Simulation summary

| Formula | System | Theory | Remark | Result |
|---|---|---|---|---|
| regular Si-N bond near the interface of nitrided SiO2 on 4H-SiC(11-20) | 0.8 Å into the 4H-SiC from interface 1, total charge 0, reaction: among the atoms of Si-N + H2O, a step that breaks Si-O and O-H and forms Si-O, Si-O and N-H | HSE06 | one path at one site in one model; a more direct path may be much lower; not checked against measurements | apparent reaction barrier measured from the isolated neutral site and gaseous H2O 2.14 eV |
| regular Zn-O bond near the a-HfO2/a-InGaZn4O7 interface | 0.2 Å into the amorphous HfO2 from interface 1, total charge 0, reaction: among the atoms of Zn-O + H2O, a step that breaks O-Hf and O-H and forms Ga-O, Zn-O, Zn-O, O-Hf and O-H | HISS | one path at one site in one model; a more direct path may be much lower; an end point may not be fully relaxed; not checked against measurements | apparent reaction barrier measured from the isolated neutral site and gaseous H2O 0.80 eV |
| O vacancy close to the o-Hf0.5Zr0.5O2(100)/a-SiO2 heterointerface | 5.0 Å into the amorphous SiO2 from interface 1, total charge 0, reaction: Si-Si + H2O → Si-OH + H-Si | RPBE | one path at one site in one model; may include a change elsewhere in the stack; not checked against measurements | apparent reaction barrier measured from the isolated neutral site and gaseous H2O 1.33 eV |
| regular Zr-O bond near the a-ZrO2/a-SiO2 interface | 2.1 Å into the amorphous ZrO2 from interface 1, total charge 0, reaction: Zr-O + H2O → Zr-OH + H-O | r²SCAN+rVV10 | one path at one site in one model; the bonds that change differ from those named; an end point may not be fully relaxed; may include a change elsewhere in the stack; more than one step, with one saddle converged; not checked against measurements | apparent reaction barrier measured from the isolated neutral site and gaseous H2O 0.93 eV |
| O vacancy near the a-SiO2/monolayer-MoS2 interface | 2.5 Å into the amorphous SiO2 from interface 1, total charge 0, reaction: Si-Si + H2O → Si-OH + H-Si | HISS | one path at one site in one model; not checked against measurements | apparent reaction barrier measured from the isolated neutral site and gaseous H2O 0.85 eV; final-state energy relative to the isolated neutral site and gas-phase H2O -2.72 eV |
| vacant O site near the junction of Si4O5N2 with the (001) surface of Si | 0.3 Å into the amorphous Si4O5N2 from interface 1, total charge 0, reaction: Si-Si + H2O → Si-OH + H-Si | r²SCAN | one path at one site in one model; an end point may not be fully relaxed; more than one step, with one saddle converged; not checked against measurements | apparent reaction barrier measured from the isolated neutral site and gaseous H2O 1.51 eV |
| regular Si-O bond near the interface of SiO2 on the polar faces of GaN | 1.3 Å into the amorphous SiO2 from interface 1, the Ga face, (0001), of GaN against SiO2, total charge 0, reaction: Si-O + H2O → Si-OH + H-O | r²SCAN | one path at one site in one model; an end point may not be fully relaxed; more than one step, with one saddle converged; not checked against measurements | apparent reaction barrier measured from the isolated neutral site and gaseous H2O 0.77 eV |
| normal In-O bond near the amorphous SiO2/amorphous InGaZnO4 interface (model 2) | 0.2 Å into the amorphous SiO2 from interface 2, total charge 0, reaction: In-O + H2O → In-OH + H-O | r²SCAN+rVV10 | one path at one site in one model; the bonds that change differ from those named; not checked against measurements | apparent reaction barrier measured from the isolated neutral site and gaseous H2O 0.57 eV; final-state energy relative to the isolated neutral site and gas-phase H2O 0.02 eV |